Q: What does r²SCAN+rVV10 give for dimethylaluminum chloride (DMAC) adsorbed on Cl-terminated Si(111) with one Cl per outermost Si atom (intact molecule, surface coverage 0.87 nm^-2)?
A: The shortest nonbonded Al···Cl distance between adsorbate Al and surface Cl is 3.46 Å.